Simulation summary

* tetragonal BaGa3Pt (No. 107), V_{Pt}^{0} center, 25-atom host supercell: HSE12 density of states within about 0.4 eV of the Fermi energy 0.363 states/eV per atom
* monoclinic AsGaInSb (No. 8), In_{Sb}^{0} center (next to 2 Ga and 2 In), supercell size: 36 atoms, reference: pure elements: HSE06 energy of formation 1.64 eV
* tetragonal Co2GaHf2InIr2 (No. 115): r2SCAN a-axis lattice constant 4.441 Å, unit-cell parameter c 6.311 Å
* hexagonal As2TiZr (No. 186), Mo_{Ti} center, on 1 of 8 sublattice sites: PBEsol density of states within about 0.4 eV of the Fermi energy 0.446 states/eV per atom
* rhombohedral Al3GaHf2 (No. 166), Al_{Ga}^{0} center, supercell size: 24 atoms, reference: pure elements: r2SCAN energy of formation 0.01 eV
* monoclinic PtS4Se4Sn3 (No. 6), V_{Sn}^{0} center (next to 2 S and 4 Se), 24-atom host supercell: HSE06+D3(BJ) theoretical gap between the highest occupied and lowest unoccupied levels 0.046 eV
* tetragonal Cu2Pd (No. 139), H_{i}^{0} center, 27-atom host supercell: HSE06 density of states within about 0.4 eV of the Fermi energy 0.184 states/eV per atom
* tetragonal Al3AuCu2 (No. 123): SevenNet-l3i5 (machine-learned potential) mean atomic volume 14.5 Å³ per atom